First-principles data

Formula & Space group & System & Functional & Result \\
\hline
550 °C-annealed GaAs with a GaP content of 50% and zinc doping of 10^17.45 cm⁻³ (growth conditions: 800 °C, anion share 0.45, 10^−1 bar hydrogen) & - & - & VASP (PBEsol with hybrid band edges) & log10 of the hole concentration in cm⁻³ 17.40; base-10 logarithm of the equilibrium solubility in cm⁻³ 19.59; supersaturation in energy terms -0.875 eV \\
RbAl(HPO3)2 & P-3m1 & - & DFT (r2SCAN) & ε$_∞$ (polaron model input) 2.35 \\
NaGaSnS4 & I-4 & - & DFT (r2SCAN) & E$_f$ -0.83 eV per atom \\
LaGeI & R-3m & - & r2SCAN+rVV10 & volume 32.5 A^3/atom \\
gallium-doped germanium grown at 700 °C with a dopant concentration of 10^20.6 cm⁻³ & - & - & our DFT code (r2SCAN) & log10 of the hole concentration in cm⁻³ 20.60 \\
SrS$_3$ & P-42$_1$m, No. 113 & - & hybrid DFT (HSE06) & calculated E$_g$^dir 2.57 eV \\
CrOCl & Pmmn, No. 59 & compare: mixture & PBEsol against the same mixture & ΔE vs. competing-phase mixture (PBEsol) 44 meV/atom \\
YAuPb & F-43m & - & DFT (r2SCAN) & net magnetization 0.00 μ_B/atom \\